Computed values

Task: estimate the r2SCAN result for BiMg₃ [I4/mmm, no. 139].
Answer: mean Bader charge (Mg) 0.90 e and mean Bader charge (Bi) -2.69 e

Q: What does r2SCAN+rVV10 shifted to the HSE06 gap give for AuClI₂Rb₄ [P2/m, no. 10]?
A: The refractive index at 589 nm (at 3° from c) is 1.84, the refractive index at 589 nm (along b) is 1.85 and the refractive index at 589 nm (nearly perpendicular to the bc plane) is 1.85.

Task: estimate the r2SCAN+rVV10 result for C₁₀H₁₈FNO₃ [P2₁, no. 4].
Answer: formation energy -0.39 eV per atom

Task: estimate the r2SCAN result for Ni21B6Sb2 [Fm-3m].
Answer: unscreened plasma energy of free electrons 2.42 eV, plasmonic quality −ε1/ε2 at 633 nm 0.24, sunlight absorbed by an opaque piece 41 %, daylight through a 10 nm film 30 % and mean interband ε2 from 800 to 2500 nm 44

Task: estimate the r2SCAN result for CoSi₂Zr₂ [C2/m, no. 12].
Answer: shear modulus 106 GPa, Young's modulus 261 GPa, Poisson ratio 0.23, density 6.18 g/cm³, hydrostatic bulk modulus 160 GPa and universal anisotropy index 0.15

Q: What does r2SCAN shifted to the HSE06 gap give for BiCu₆O₈ [Fm3̄m, no. 225]?
A: The direct absorption at 589 nm is 36 per μm and the efficiency of an ideal solar cell 0.5 μm thick by direct absorption is 12.7 %.

Q: What does r2SCAN give for CeBiNpN2 [I4mm]?
A: The site moments (Ce) is 0.25 μB, the site moments (Bi) is -0.07 μB, the site moments (Np) is 2.46 μB and the site moments (N) is -0.12 μB.

Task: estimate the r2SCAN+rVV10 result for HfP₂S₈ [P4̄n2, no. 118].
Answer: elastic constant (C11) 48.6 GPa, elastic constant (C12) 18.4 GPa, elastic constant (C13) 8.6 GPa, elastic constant (C33) 18.4 GPa, elastic constant (C44) 3.0 GPa and elastic constant (C66) 12.5 GPa

Q: What does r2SCAN+rVV10 shifted to the HSE06 gap give for HgCdSe2 [I-42d]?
A: The refractive index at long wavelengths is 2.93, the electronic permittivity is 8.58, the refractive index at 589 nm is 2.88, the birefringence at long wavelengths is 0.001, the birefringence at 589 nm is 0.001 and the onset of direct absorption at 1 per μm is 0.69 eV.

Q: What does r2SCAN give for InGaF4 [C2/m]?
A: The hydrostatic bulk modulus is 39.9 GPa.

Q: What does r2SCAN give for In₅IrLa [P4/mmm, no. 123]?
A: The electrons per atom (filled shells, In 5s) is 1.1, the band centre from the Fermi level (filled shells, In 5s) is -5.66 eV, the electrons per atom (filled shells, In 5p) is 1.9 and the band centre from the Fermi level (filled shells, In 5p) is -3.13 eV.

Task: estimate the r2SCAN with spin–orbit coupling result for CdCs₂Te₂ [Ibam, no. 72].
Answer: r2SCAN gap with the coupling 2.34 eV

Task: estimate the r2SCAN result for CaFH₂Rb [P4/mmm, no. 123].
Answer: hole mass (in the ab plane) 1.1 m_e and hole mass (along c) 2.1 m_e

Q: What does r2SCAN give for BaCaCu₂Si₂ [P3̄m1, no. 164]?
A: The mean Bader charge (Ba) is 1.22 e, the mean Bader charge (Ca) is 1.42 e, the mean Bader charge (Cu) is -0.55 e and the mean Bader charge (Si) is -0.77 e.

Q: What does r2SCAN give for HfLa₂P₄Sc [P2/m, no. 10]?
A: The calculated band gap with spin-orbit coupling is 0.00 eV.

Task: estimate the r2SCAN result for CaMgPd₆ [P4/mmm, no. 123].
Answer: interband ε2 (0.5 eV) 59, interband ε2 (0.75 eV) 44, interband ε2 (1 eV) 33, interband ε2 (1.25 eV) 29, interband ε2 (1.5 eV) 22 and interband ε2 (2 eV) 16

Q: What does r2SCAN+U give for Ca2MnO4 [I41/acd]?
A: The electrons per atom (filled shells, Mn 3d) is 4.8, the band centre from the valence band top (filled shells, Mn 3d) is -3.80 eV, the electrons per atom (filled shells, O 2p) is 5.2 and the band centre from the valence band top (filled shells, O 2p) is -1.97 eV.

Task: estimate the r2SCAN+rVV10 result for KCu6Cl12 [R-3].
Answer: nearest neighbours (Cu–Cl) 2.24 Å and nearest neighbours (K–Cl) 3.34 Å

Q: What does r2SCAN give for As₁₂BaRh₄ [Im3̄, no. 204]?
A: The electrons per atom (filled shells, Ba 5p) is 5.9, the band centre from the Fermi level (filled shells, Ba 5p) is -14.48 eV, the electrons per atom (filled shells, Rh 4d) is 8.2, the band centre from the Fermi level (filled shells, Rh 4d) is -3.79 eV, the electrons per atom (filled shells, As 4s) is 1.7 and the band centre from the Fermi level (filled shells, As 4s) is -11.97 eV.

Q: What does r2SCAN give for CdHgMg₂S₄ [I4̄2m, no. 121]?
A: The bulk modulus is 59 GPa.

Q: What does HSE06 give for LaVSe4 [P-1]?
A: The calculated band gap is 1.78 eV.

Task: estimate the r2SCAN result for OsSm₃ [Pnma, no. 62].
Answer: resistivity times mean free path along worst axis 36.8 ×10⁻¹⁶ Ω m²

Q: What does r2SCAN give for Ba₂BiO₆Pd [C2/m, no. 12]?
A: The sizes of spin moments (with spin-orbit coupling, Pd) is 0.40 μB.

Q: What does r2SCAN give for SrNiPdSi2 [I-4m2]?
A: The interband ε2 (0.5 eV) is 61, the interband ε2 (0.75 eV) is 30, the interband ε2 (1 eV) is 17, the interband ε2 (1.25 eV) is 12, the interband ε2 (1.5 eV) is 10 and the interband ε2 (2 eV) is 7.5.